Simulation summary

With rev-vdW-DF2, we obtain for SiH on CO-precovered Rh(111) (7.9 CO/nm²) (1.01 nm² cell) a net Bader charge on the adsorbate of 1.07 e, a work function change on adsorption of -0.57 eV and a highest harmonic wavenumber of the adsorbate of 2156 cm-1.

Calculations on an O atom (bonded to 3 In; to 4 In without the defect; 2.81 Å from the defect) at an O vacancy (charge +2; the missing O was bonded to 3 In; nearest metals In at 2.2 Å, In at 2.3 Å, In at 2.3 Å, In at 3.6 Å and In at 3.6 Å) in amorphous indium-gallium oxide (3:1 In:Ga) with r²SCAN (remark: not checked against measurements; a learned potential made the glass; without the cell's charged background, about 0.2 eV higher per unit of positive charge; with the core hole its sign may differ) yield an initial-state O 1s binding-energy shift (relative to its element's mean in the defect-free film) of 0.22 eV and an initial-state O 1s binding-energy shift (relative to the same atom without the defect) of 0.10 eV.

Calculations on hydrogen in an interstitial position in hafnon (HfO4Si) (in its lowest form at each charge) with r²SCAN (remark: not checked against measurements) yield a transition level above valence band (+1/-1) of 3.86 eV, a pressure coefficient of the transition level's height above the valence band (+1/-1) of 3 meV/GPa and a pressure coefficient of the transition level's depth below the conduction band (+1/-1) of 21 meV/GPa.

With transition-state theory on rev-vdW-DF2//r2SCAN+rVV10, we obtain for tetrakis(dimethylamido)hafnium adsorbed on a full inhibitor layer of benzotriazole (bound by benzotriazole + NH2* → C6H4N3* + NH3; 3.4 per nm²) on a-Si3N4 with 4.3 NH2/nm² and 4.3 NH/nm² (1.16 nm² cell, gas at 10 Pa) (remark: not checked against measurements; one patch of a glass that a learned potential made; the slab has a lower form; with estimated vibrations) a log10 of the equilibrium fractional coverage by the intact molecule, ignoring reactions (250 °C) of -10.2.

With RPBE//rev-vdW-DF2, we obtain for the reaction Ru(acac)2(CO)2* → Ru(acac)(CO)2* + acac* on Ru(0001) (acac: acetylacetonate) (remark: DFT didn't follow the whole path) an energy of the transition state relative to the gas-phase reactant of 1.31 eV.

With r2SCAN+rVV10, we obtain for tetragonal (P42/nmc) Hf0.5Zr0.5O2 with Sc on 6.25% of the cation sites and compensating vacancies on 1.56% of the O sites (clamped to the polar phase's (001) plane at 0% biaxial strain, in its own lowest orientation, one quasi-random Hf15Zr15Sc2O63 cell) an effective coordination number of O of 3.3 and a mean bond length of O of 2.140 Å.

With a collision-limit estimate on ωB97M-V//PBE0-D3(BJ) with Lindemann falloff, we obtain for the gas-phase reaction Al(CH3CH(CH2)CH3)2(N(CH3)2) → Al(CH3CH(CH2)CH3)(N(CH3)2) + CH3CH(CH2)CH3 (remark: not checked against measurements) a log10 of an upper bound on the rate constant in s⁻¹ (300 °C, in 100 Pa of N2) of -10.9.

Calculations on gaseous RuI(CO)⁺ (triplet, cation of: carbonyliodoruthenium) with PBE0-D3(BJ)//ωB97X-D3(BJ) (remark: the singlet is spin-contaminated, so the true gap is probably about twice this) yield an electronic energy of the singlet relative to the triplet of 0.25 eV.

Calculations on Mg on Si's site next to a vacancy of C in 4H-SiC (space group P63mc) (4H polytype, charge +1, spin 1/2, on the hexagonal site of Si and the quasi-cubic site of C, about C1 symmetry, nucleus: Si with 4 C at 1.86 to 1.89 Å, 1.86 Å from the atom with the most spin) with PBEsol on HSE06 geometries (remark: the isotropic part lacks core polarization) yield an isotropic ²⁹Si hyperfine coupling a of 15.3 MHz and an axial ²⁹Si hyperfine coupling b (A∥ = a + 2b) of 0.04 MHz.

With transition-state theory on RPBE with rev-vdW-DF2's prefactor, we obtain for a single Cr adatom on bare TiN(111), ending in Ti (remark: the same calculation in r2SCAN+rVV10 missed its lab check on barriers; the program warned about an electronic state; the slab's magnetism may be an artefact; only a scale, as the barrier is under 3 kT) a rate per path of hopping in the easiest direction (250 °C) of 2.2e+11 s⁻¹ and a rate per path of hopping in the easiest direction (400 °C) of 3.6e+11 s⁻¹.

With r2SCAN-D4//ωB97X-D3(BJ), we obtain for the gas-phase dissociative ionization e⁻ + Sc(MeCp)2 → Sc(MeCp) + MeCp⁺ + 2 e⁻ (remark: not checked against measurements; a ground state's spin is unsure) a thermochemical threshold energy at 0 K of 12.08 eV.

Calculations on polar orthorhombic (Pca21) ZrO2 with Ba on 6.25% of the cation sites and W on 6.25% of the cation sites (stress-free, one quasi-random Zr28Ba2W2O64 cell) with HSE (remark: the polar phase is strongly distorted; linear only in small fields; functionals disagree widely) yield a mean static permittivity (at fixed strain) of 43.3, a static permittivity along the long axis a (at fixed strain) of 24.1, a static permittivity along b (at fixed strain) of 41.4 and a static permittivity along the polar axis c (at fixed strain) of 64.4.